Simulation summary

The (001) surface of monoclinic HfO2 (P21/c) (10.3 Å film) was studied in SevenNet-0 (machine-learned potential), where its γ_surf equals 1.39 J m-2.

Within MACE-MPA-0 (machine-learned potential), the (010) surface of Li2TaNbO6 (Amm2) (6.6 Å film) is found to have a γ_surf of 0.25 J m-2.

Within PBE, a (11-20)-oriented trigonal Ga₂SiTe surface (P3m1) (6.2 Å thin film) is found to have a γ_surf of 0.47 J m-2.

The (10-10) surface of NiAgCu2 (P-3m1) (6.9 Å film) was studied in LDA (remark: doubtful: it includes the strain energy of another functional's geometry), where its γ_surf equals 1.70 J m-2.

Within PBE, a (001)-oriented orthorhombic CoFe₂Ni surface (Cmcm) (6.2 Å thin film) is found to have a γ_surf of 2.03 J m-2.

Within SevenNet-0 (machine-learned potential), a (100)-oriented monoclinic GaInO₃ surface (6.3 Å thin film) is found to have a γ_surf of 0.36 J m-2.

Within r2SCAN, a (110)-oriented zinc blende MgSe surface (F-43m) (12.6 Å thin film) is found to have a γ_surf of 0.54 J m-2.

Within PET-OMAD-S (machine-learned potential), a (110)-oriented tetragonal CHf₃N₂ surface (I4/mmm) (9.2 Å thin film) is found to have a γ_surf of 1.57 J m-2.

Within SevenNet-0 (machine-learned potential), a (100)-oriented monoclinic GeNi₂Si surface (P2₁) (13.7 Å thin film) is found to have a γ_surf of 0.31 J m-2.

a (001)-oriented orthorhombic Cu₂Ti surface (Cmcm) (4.4 Å thin film) was studied in EAM (force field) (remark: doubtful), where its γ_surf equals 1.57 J m-2.

a (100)-oriented alpha-ThSi2-type LaSi₂ surface (I4₁/amd) (6.5 Å thin film) was studied in LDA (remark: doubtful: it includes the strain energy of another functional's geometry), where its γ_surf equals 1.20 J m-2.

a (010)-oriented monoclinic Ge₂Si₄W₃ surface (C2/m) (6.8 Å thin film) was studied in LDA, where its γ_surf equals 2.39 J m-2.

a (11-20)-oriented trigonal C₅Ge surface (P3m1) (6.9 Å thin film) was studied in LDA (remark: doubtful: it includes the strain energy of another functional's geometry), where its γ_surf equals 1.78 J m-2.

Within r2SCAN, a (100)-oriented orthorhombic NiSi₂Ti surface (Pmn2₁) (9.5 Å thin film) (remark: doubtful: it includes the strain energy of another functional's geometry) is found to have a γ_surf of 1.43 J m-2.

Within PBEsol, a (100)-oriented tetragonal Bi₂CaMn surface (P4/nmm) (6.8 Å thin film) (remark: not the ground state) is found to have a γ_surf of 0.66 J m-2.

a (11-20)-oriented trigonal LaO₃Y surface (P3m1) (7.6 Å thin film) was studied in r2SCAN (remark: doubtful: it includes the strain energy of another functional's geometry), where its γ_surf equals 1.21 J m-2.